Simulation summary

Compound, Space group, System, Functional, Remark, Result
vanadium disilicide, No. 180, "unsupported 1.05-nm-thick nanosheet with (0001) faces, made, 5-layer slab", RPBE on rescaled r2SCAN geometries, not checked against measurements, "per-atom excess energy E_exc vs. bulk (0 K) 0.294 eV per atom; energy relative to bulk, normalised to the nominal surface area (T = 0 K) 1.94 J/m2"
clean Cu(111) dosed with 9.1 Cl atoms per nm², -, "one impact of a neutral 15 eV Ar atom, along the surface normal, aiming point 0.1 Å from the uppermost Cu atom, trajectory missing Cl 1.6 Å above the top by 1.83 Å and Cl 1.6 Å above the top by 1.97 Å, 0 K slab, depth d > 0 below the host's highest atom, d < 0 above it", r2SCAN molecular dynamics, "one trajectory, not a mean", ΔPE at 79.5 fs 6.11 eV; ΔPE at 119.7 fs 6.17 eV; ΔPE at 159.9 fs 7.01 eV; ΔPE at 200.1 fs 6.64 eV; ΔPE at 240.3 fs 4.69 eV; ΔPE at 280.5 fs 4.85 eV
GaP (space group F-43m) doped with 7.7×10²⁰ cm⁻³ Cd occupying 3.12% of the Ga sublattice, -, "periodic charge-neutral doping, pristine r2SCAN lattice constants, SOC not included", LAK on r2SCAN geometries, not checked against measurements, ΔE on doping of the lowest split VBM level -0.627 eV; share of the valence-band-edge spectral weight in the lowest split level 9 %; doping shift ΔE_v of the second-lowest-energy component of the split VB edge 0.136 eV; spectral weight of the second-lowest sublevel of the split valence band edge 90 %
diffusion of the interstitial C along the coincidence interface of Al3Sc(111) with Ta-terminated WC-type TaN(0001), -, "domain-matched at 1:4 surface unit cells, 0° twist, TaN carrying strains of -1.6% and -1.6%", r²SCAN, this method missed its lab check; an idealized interface, "[10-1] migration barrier 1.90 eV; [-12-1] migration barrier 1.90 eV; excess migration barrier over bulk for the easiest direction -0.08 eV; migration barrier in the easiest direction minus the bulk's, plus the segregation energy -0.71 eV"